Computed values

diamond(100)-(2×1), with one H on each dimer atom, after replacing 1.0 H per nm² by Cl, reaction H(surface) + 1/2 Cl2(g) → Cl(surface) + 1/2 H2(g), surface area of 1.01 nm² per cell / HSE06//r2SCAN+rVV10 (remark: r2SCAN+rVV10 missed its lab check on metals) / mean reaction energy (from zero up to this coverage) -0.13 eV
α-cristobalite SiO2(101) with 4.9 single silanols per nm², reaction In-O-H* + AlMe3 → In-O-AlMe2* + CH4 (next cycle's ligand exchange; following O-H* + InMe3 → O-InMe2* + CH4 and then O-InMe2* + H2O → O-InMe(OH)* + CH4 and then O-InMe(OH)* + H2O → O-In(OH)2* + CH4; the grafted In is bonded to one O and one OH of the surface), 1.63 nm² cell / r2SCAN+rVV10 (remark: the starting surface has a lower form) / zero-point correction to the activation barrier (from an intermediate) -0.15 eV / zero-point correction to the transition-state energy (relative to the separated reactants) -0.02 eV / zero-point correction to the adsorption energy before reaction 0.08 eV / zero-point correction to the reaction energy (from the separated reactants to the separated products) 0.07 eV